Simulation summary

PET-MAD, in a cluster expansion on structures that the potential relaxed and DFT didn't predicts that Hf3Ta2Ge3 (P63/mcm) (pair: Hf Ta) has an order–disorder transition temperature from an MLIP-based cluster expansion of 2810 K, an antisite concentration at 1000 K from a cluster expansion fitted to a machine-learned potential of 1.9 % and an energy of ordering from the cluster expansion of a machine-learned force field of 101 meV/atom.